DFT results

Ti3TaCo4 (R-3m) was studied in r2SCAN meta-GGA (remark: doubtful: the cells may be in different spin or electronic states, so their differences needn't come from the stated change), where its E_form equals -0.21 eV per atom.

MgMn2SSe2 (Imm2) (at the lattice parameters of MgZn2SSe2) was studied in HSE06 hybrid DFT, where its VRH shear modulus G equals 12.38 GPa, its VRH Young's modulus equals 35.22 GPa, its highest spin magnetic moment among all atomic sites equals 4.529 Bohr magnetons, its Poisson's ratio ν_H in the Hill approximation equals 0.423, its longitudinal acoustic velocity (polycrystalline average) equals 4.878 km s⁻¹ and its isotropic aggregate V_S equals 1.783 km s⁻¹.

Within HSE06 hybrid DFT, UAuSb2 (P4/nmm) (remark: not the ground state) is found to have a cell volume per atom of 24.8 Å^3/atom.

Within HSE06 hybrid DFT, NiPtAg4Cu10 (Pm) (uniaxial strain ε = -3% along [001]) is found to have a density of states N(E) averaged over approximately E_F ± 0.4 eV of 0.269 states/eV per atom.

C16H16N2S4 (P-1) (external pressure of 2 GPa) was studied in r2SCAN+D3(BJ), where its CBM effective mass equals 1.95 m_e.

In4AlAsSb4 (R3m) ((0001) plane strained biaxially by -1%) was studied in PET-OMat-S (machine-learned potential), where its cell volume per atom equals 33.3 Å^3/atom.

MgGa2O4 (Pnma) (+1.12% shear strain between [100] and [010]) was studied in M05, where its calculated smallest direct gap equals 5.836 eV.

Within HSE06 hybrid DFT, γ-Nb5Si3 is found to have a density of states N(E) averaged over approximately E_F ± 0.4 eV of 0.498 states/eV per atom.

Within GFN1-xTB (tight binding), SnGe3Si10 (R3m) is found to have a density of states N(E) averaged over approximately E_F ± 0.4 eV of 0.098 states/eV per atom.

Cu4In3Sn3 (P3m1) was studied in r2SCAN meta-GGA, where its density of states N(E) averaged over approximately E_F ± 0.2 eV equals 0.282 states/eV per atom.

corundum-type V2O3 (R-3c) was studied in DFT (PBEsol), where its density of states N(E) averaged over approximately E_F ± 0.2 eV equals 0.306 states/eV per atom, its spin polarization P close to the Fermi level equals 22.63 % and its highest spin magnetic moment among all atomic sites equals 1.013 Bohr magnetons. When V2O3 (R-3c) is measured, the ordered moment is 1.2 μB (for V).

Within rev-vdW-DF2, GaCl3 (P-1) (external pressure of 2 GPa) is found to have a lattice parameter a of 6.162 Å, a b-axis length of 6.178 Å, a unit-cell edge length c of 6.672 Å, a theoretical density of 3.110 g cm⁻³ and a nearest-neighbor distance averaged over all atoms of 2.161 Å. In the lab, GaCl3 (phase not stated) at ambient pressure shows a density of 2.47 g/cm³ (298 K).